Within HSE, a (100) slab of Ni5Al3 (space group Pbam, orthorhombic) (7.4 Å thin film) is found to have a computed band gap of 0.00 eV.

Sb on the Ge site (site 3 of 3) in ScMn6Ge6 (space group P6/mmm, hexagonal) (substituted fraction x = 1/18) was studied in HSE (remark: doubtful: the cells may be in different spin or electronic states, so their differences needn't come from the stated change), where its density of states within about 0.4 eV of the Fermi level equals 0.391 states/eV per atom, its spin polarisation near the Fermi level equals -30.40 %, its net spin moment of the cell equals 53.74 μB and its largest spin moment on one atom equals 3.547 μB.

Within r2SCAN+rVV10, the (010) surface of Ba2Cu3O5 (space group Immm) (3.9 Å film) is found to have a density of states within about 0.2 eV of the Fermi level of 0.212 states/eV per atom.

P on the O site (site 1 of 3) in InWO4F (space group C2/m, monoclinic) (substituted fraction x = 1/16) was studied in N12-SX, where its computed widest gap near the Fermi level equals 1.875 eV, its computed gap between filled and empty levels equals 1.875 eV, its net spin moment of the cell equals 1 μB and its largest spin moment on one atom equals 0.355 μB.